r²SCAN+rVV10 gives AgAuTe4 [P2/c] a zz component of the Ag electric-field-gradient tensor in its principal axis system of -6.51 ×10²¹ V/m² and a (Vxx − Vyy)/Vzz at the Ag site of 0.15. r²SCAN shifted to the HSE06 gap predicts that GdCu2ScO4 [P-3m1] has a RI at 589 nm (polarization ⊥ c) of 2.31 and a refractive index for 589 nm light polarised parallel to the c-axis of 2.13.